According to r²SCAN+rVV10//rev-vdW-DF2, the reaction Rh(C2H4)2(acac)* → Rh(C2H4)2* + acac* on Rh(211) precovered with 5.6 Al per nm² (1.78 nm² cell, acac: acetylacetonate) (remark: the same calculation in rev-vdW-DF2 missed its lab check on clean surfaces' barriers; the slab's lower magnetic state isn't used; it binds differently on the clean surface) has an energy of the transition state less that on the clean surface, both relative to the gas of -0.09 eV. According to hybrid DFT (HSE06), the hafnium-hydrogen pair (Hf_Al–H_i) in wurtzite AlN (charge -1, spin 1/2, about C1 symmetry, nucleus: Hf with 1 H at 1.86 Å and 4 N at 2.03 to 2.15 Å, part of the defect and with the most spin) has a net spin on the atom (in its Voronoi cell) of 0.314 electrons, a net s spin on the atom (in its PAW sphere) of 0.004 electrons, a net p spin on the atom (in its PAW sphere) of 0.014 electrons and a net d spin on the atom (in its PAW sphere) of 0.183 electrons. At the DFT (r2SCAN) level, Mo on the Si site at the (113) twin boundary in C54 TiSi2 (substituting on the most open Si site, one solute atom per 0.72 nm², with a the shortest axis and c the longest) (remark: not checked against measurements) shows a segregation energy from a substitutional site in bulk TiSi2 (negative if bound) of -1.92 eV. At the DFT (r2SCAN) level, the C_i–P_Mo defect pair in Mo [Im-3m, No. 229] (cell with 108 lattice sites, defect–defect distance 3.54 Å, 2 bridging host atoms, C 6-fold coordinated to Mo) shows a displacement of P off the lattice site of 0.07 Å. According to HSE06 ΔSCF on r²SCAN geometries, an In atom (neighbours O at 2.03, 2.08, 2.10 and 2.12 Å; nearest metal In at 3.22 Å; 2.25 Å from the defect) at an O vacancy (charge +2; the missing O was bonded to 4 In; nearest metals In at 2.2 Å, In at 2.4 Å, In at 2.7 Å, In at 2.8 Å and In at 3.5 Å) in amorphous multicomponent oxide with In, Ga and Zn cations in a mole ratio of 10:1:1 (remark: not checked against measurements; a learned potential made the glass; without the cell's charged background, about 0.2 eV higher per unit of positive charge) has a core-level In 3d binding-energy shift (relative to its element's mean in the defect-free film) of 0.76 eV. According to hybrid DFT (HSE06), Al on Si's site with added H near the interface of nitrided SiO2 on the polar faces of 4H-SiC (4H-SiC (0001) Si-face/SiO2 after nitridation, interface 1, 5.8 Å into the 4H-SiC) (remark: one site in one model) has a net spin moment (charge state +1) of 1 μB and a largest Hirshfeld spin of one atom, on C (charge state +1) of 0.27 μB. At the PBEsol ΔSCF on r²SCAN+rVV10 geometries level, a B atom (in B2H5; bonded to 4 H and B) of the adsorbed product of the step B2H6 → H* + B2H5* (B2H6 dissociates at its B-H bond) on clean TiN(100) surface (coverage = 0.86/nm2) (remark: its lab check passed, but had no case like this; the product may have lower forms) shows a core-level B 1s binding energy (from the Fermi level, calibrated to one measured line) of 189.78 eV. According to HSE06 ΔSCF on r²SCAN+rVV10 geometries, a surface Ti atom (bonded to 6 O; 1.5 Å below the adsorbate-free surface's top heavy atom) beside the adsorbed product of the step O-H* + MoO2Cl2 → O-MoO2Cl* + HCl on hydroxylated anatase TiO2(001) surface (4.7 terminal OH/nm²) (coverage = 0.78/nm2) (remark: its lab check passed, but had no case like this; the real surface's full reconstruction is left out; the product may have lower forms; less sure for a transition metal in a compound) has a core-level Ti 2p3/2 binding-energy shift (relative to the substrate's own line) of -0.04 eV. According to PBEsol on r²SCAN geometries, interstitially incorporated Sn in amorphous Zr2Al2O7 (charge state 0, ground-state site in each structural model, averaged over models) (remark: not checked against measurements; a learned potential made the glass; charge or spin leaves the guest in some cells) has a solution energy (against bulk Sn) of 2.63 eV and a solution energy (against a free Sn atom) of -0.94 eV. At the r²SCAN+rVV10 level, a C atom (bonded to H, O and 2 C) of intact adsorbed AlMe2(OiPr) on bare monoclinic ZrO2(-111) (coverage 0.75 per nm²) shows a bond length C-H of 1.10 Å, a bond length C-O of 1.44 Å, a bond length C-C of 1.52 Å and a height above the adsorbate-free surface's top heavy atom of 1.8 Å. At the r²SCAN on HSE06 geometries level, Al on Zr's site next to F on O's site in HfZrO4 [Pc] (polar orthorhombic phase, Hf and Zr in alternate (001) planes, charge +1, spin 1/2, on the O site with 2 Hf and 1 Zr at a mean 2.11 Å, about C1 symmetry, nucleus: O with 2 Zr at 2.00 to 2.25 Å and 1 Hf at 2.13 Å, 2.78 Å from the atom with the most spin) (remark: a lower, rearranged state exists) shows a quadrupole coupling eQVzz/h of ¹⁷O of 1.42 MHz and a net spin on the atom (in its Voronoi cell) of 0.039 electrons. According to r²SCAN+rVV10 on rescaled rev-vdW-DF2 geometries, interstitial phosphorus just below the Al/Ni-terminated (110) surface of NiAl (most stable subsurface site at depths of 2.15 to 4.3 Å, 1.4 P per nm²) (remark: the same calculation in rev-vdW-DF2 missed its lab check on pure metals; a host atom moved far off its site; metastable, as a structure with a displaced host atom lies lower) has an absorption energy (P taken from gaseous PH3 minus 3/2 H2, negative if exothermic) of 3.28 eV and an energy relative to P on the surface of 4.28 eV. At the DFT (r2SCAN) level, Zr on Si's site next to interstitial Cu in alpha-quartz SiO2 [P3221] (charge +1) shows a Bader charge of O (mean over 2 atoms 1.5 Å from the defect's centre) of -1.45 e, a Bader charge of O (mean over 2 atoms 2.9 Å from the defect's centre) of -1.44 e, a Bader charge of Si (mean over 2 atoms 2.9 Å from the defect's centre) of 3.25 e, a Bader charge of O (mean over 2 atoms 3.3 Å from the defect's centre) of -1.61 e, a Bader charge of O (mean over 2 atoms 3.7 Å from the defect's centre) of -1.63 e and a Bader charge of Si (mean over 2 atoms 3.8 Å from the defect's centre) of 3.25 e. According to rev-vdW-DF2, Fe3(CO)9Te2 (solid) (2 formula units per primitive cell of the P-1 molecular crystal) (remark: this method missed its lab check on differences between like compounds) has a change in zero-point energy on sublimation of -2.7 kJ/mol. At the LDA on PBEsol geometries level, randomly distributed substitutional Ti on Si sites in SiTi [Pnma, No. 62] (starting from ferromagnetic order, with defects on 24% of silicon positions, or 12.0 out of 100 sites in the crystal) (remark: the lattice partly rebuilt itself on relaxing; a cell changed shape, which a film might not allow; relaxed without spin) shows a density of states at the Fermi level of 0.82 states/(eV atom). At the harmonic transition-state theory on RPBE//rev-vdW-DF2 level, the reaction AlCpI2* → AlCpI* + I* on Al-terminated Ni2Al3(10-11) (remark: an adsorbate's ring lies on the surface, and has nearly left its metal) shows a log10 of the forward rate constant in s⁻¹ (200 °C) of 11.9, a log10 of the forward rate constant in s⁻¹ (300 °C) of 12.1 and a log10 of the forward rate constant in s⁻¹ (400 °C) of 12.2. At the PBEsol ΔSCF on r²SCAN+rVV10 geometries level, an F atom (in F4S, which has no bond to the surface; bonded to S; F-S 1.55 Å; one of 2 alike) of reacted SF6 (split into F4S (with no bond to the surface) and 2 × F (on Si)) on (2×1)-reconstructed Si(100) surface with each dimer atom capped by one F (coverage = 0.85/nm2) (remark: its lab check passed, but had no case like this; other products may be lower; less sure, as electrons probably drifted into a level that the hole pulls down) shows a core-level F 1s binding energy (from the vacuum level of the adsorbate-free surface, calibrated to one measured line) of 694.11 eV. At the ωB97M-V//r²SCAN+rVV10 level, the ligand transfer F* + SiCl4 → Cl* + SiFCl3, which hands Cl to a top Hf atom (originally bonded to 6 F; already with 1 Cl in place of as many F) on HfF4 (100) surface (periodic surface cell, 1.52 nm² in area) (remark: r2SCAN+rVV10 missed its lab check on barriers) shows an activation barrier (from the adsorbed state) of 0.88 eV, a transition-state energy (relative to the separated reactants) of 0.27 eV, a reverse barrier (from the adsorbed products) of 0.84 eV and an overall barrier (largest rise from any state to a later one, desorption included) of 0.88 eV. According to PBEsol on rescaled r²SCAN geometries, a free-standing [10-10] nanowire (d = 0.44 nm) of Al3Pt2 [P-3m1, No. 164] (Al4Pt3 per period, 7 atoms in total) (remark: partly reconstructed from the ideal cut) has a density of states at the Fermi level (broadened, with the Fermi level inside its gap) of 0.153 states/(eV atom). According to PW6B95-D3(BJ)//ωB97X-D3(BJ), the gas-phase protolysis MoH2Cp2 + CH3CH2OH → MoH(CH3CH2O)Cp2 + H2 (remark: the same calculation in ωB97M-V missed its lab check on activation energies) has an activation enthalpy at 298 K (from separated reactants, singlet path) of 219.1 kJ/mol. According to ωB97M-V/C-PCM//B3LYP-D4, Sn-O bond breaking by acid hydrolysis (H3O⁺, aqueous) in the Sn(OH)F2-OSn(OH)3 cluster model of SnO2 (hydrolysis reaction, 3 additional explicit waters, etchant concentration 1 mol/L) (remark: this method missed its lab check; includes the metal's uptake of water; the metal may hold too few waters; forms with a further bridge, which can be much lower, were left out) has a Gibbs energy of the reactant complex relative to the separated reactants (25 °C) of -144.1 kJ/mol, a Gibbs energy of the transition state relative to the separated reactants (Sn-O breaks, 25 °C) of -77.4 kJ/mol and a Gibbs energy of the product complex relative to the separated reactants (25 °C) of -96.2 kJ/mol. At the harmonic transition-state theory on RPBE//rev-vdW-DF2 level, Si3H8* → SiH3SiH2* + SiH3* on NiSi2(111) with Si termination and a PF3 precoverage of 1.7 per nm² (slab area 1.15 × 10⁻¹⁴ cm² per cell) (remark: any barrier to entering the layer is left out; only an estimate, as no saddle converged) shows a log10 of the reaction probability per collision from the gas (300 °C, if the layer doesn't block it) of -16.7. According to r²SCAN+rVV10, the band of the antisymmetric C-H stretch of CH3 bonded to N (the highest in wavenumber of 3 such; one mode per cell) at the reacting site after the step SiMe3(NMe2) → SiMe3* + NMe2* on bare β-Si3N4(0001) (1.5 nm² cell) (remark: such values missed their lab check in r2SCAN+rVV10; the product may have lower forms) has a harmonic wavenumber of 3136 cm-1, an anharmonic wavenumber (Morse estimate) of 3001 cm-1 and a harmonic wavenumber with D in place of H of 2319 cm-1. According to DFT (r2SCAN), an O atom (bonded to 2 Ga and 1 Zn; 2.65 Å from the defect) at an O vacancy (charge 0; the missing O was bonded to 2 Ga and 1 Zn; nearest metals Ga at 1.4 Å, Ga at 1.6 Å, Zn at 2.3 Å, Ga at 2.8 Å and Ga at 3.2 Å) in amorphous oxide of Ga and Zn in the atomic ratio 5:1 (remark: such values missed their lab check; a learned potential made the glass) has a quadrupole coupling C_Q of ¹⁷O of 6.05 MHz and a field-gradient asymmetry η of 0.23. According to HISS, indium on the arsenic site near the HfO2/indium-terminated InAs(001) interface (interface 1, upper (001) surface of InAs, cation-terminated, adjoining HfO2: site 8.2 Å within InAs, bonded to 4 In) (remark: one site in one model; shallow levels aren't counted) has a stable charge with the Fermi level at the VBM of InAs of 2 e and a stable charge with the Fermi level at the CBM of InAs of 0.00 e. At the hybrid DFT (HSE06) level, a tantalum atom occupying a boron lattice site (TaB) in zincblende BP [F-43m, No. 216] (remark: a charge may not be stable; unreliable, as a larger cell changes the relaxation energy greatly) shows a relaxation energy (electron capture at charge +1) of 0.48 eV. At the TASK on r²SCAN geometries level, GaN (space group P63mc) doped with 1.2×10²¹ cm⁻³ Hf (2.78% of the Ga sublattice) (regularly spaced neutral dopants, constrained to the pristine r2SCAN cell, no SO coupling) (remark: the same calculation in HSE06 missed its lab check) shows an optical effective mass along c (undoped host with as many electrons in rigid bands) of 0.409 m_e and an optical effective mass perpendicular to c (undoped host with as many electrons in rigid bands) of 0.465 m_e. At the DFT (LDA) level, the polar Pca2₁ phase of Hf0.5Zr0.5O2 with 6.25 cat.% Ge and 6.25 cat.% Ce (zero stress, one Hf14Zr14Ge2Ce2O64 SQS supercell, coherent switching path through the t-phase) (remark: not checked against measurements) shows an energy of the reversed state relative to the start, with the dopants left in place of -7.3 meV per formula unit and a spontaneous polarization (half the charge switched along c) of 45.1 μC/cm². At the ωB97M-V//r²SCAN+rVV10 level, the reaction Y(HCOO)* + F* + HCOOH(g) → Y(HCOO)2* + HF(g) at a top Y atom (originally bonded to 8 F) on YF3 (010) surface (periodic surface cell, 1.66 nm² in area) (remark: not checked against measurements) shows a reaction energy of the ligand's uptake of -0.29 eV. According to BEEF-vdW on rev-vdW-DF2 geometries, an ordered monolayer of the amine C4H11N (R-NH2 → RNH2*, R = butyl) on pristine MgO(100) (areal density 4.55 nm⁻², 2-molecule supercell) (remark: this kind of calculation missed its lab check; such changes were mostly too negative) has a change in work function on coating (the step in the vacuum level, with no band bending) of -1.52 eV. At the DFT (PBEsol) level, diffusion of Ge along the Σ11 (113)[1-10] symmetric tilt GB in fcc Cu (remark: the same calculation in r2SCAN missed its lab check) shows an activation energy including any defect formation (along [1-10]) of 1.33 eV, an activation energy including any defect formation (along [33-2]) of 1.80 eV, an activation energy in the easiest direction minus the bulk's of -0.55 eV and an activation energy in the easiest direction minus the bulk's, plus the segregation energy of -0.70 eV. At the DFT (r2SCAN) level, a nickel atom occupying a tin lattice site (NiSn) in rutile O2Sn (total spin moment of 3 μB in the -1 charge state and 2 μB in the -2 charge state) (remark: the spin is unsure; from an extrapolated curve; such barriers missed their lab check, and real ones can be far lower) shows a classical capture barrier from the configuration-coordinate curves (hole capture at charge -2) of 0.37 eV.